Crystal; Functional; Result
Bi2O2Se(112) (I4/mmm) grown on SrWO4(101) (I4_1/a); r2SCAN+rVV10; "work of separation W_sep 0.790 J/m2; shortest interfacial contact distance 2.45 Å; interface dipole potential 1.11 eV"
TiB2(0001) (P6/mmm) grown on Ir2P(111) (Fm-3m), fit 2; r2SCAN+rVV10; "work of separation W_sep 5.15 J/m2; shortest interfacial contact distance 2.30 Å; work function of TiB2 minus that of Ir2P -0.148 eV"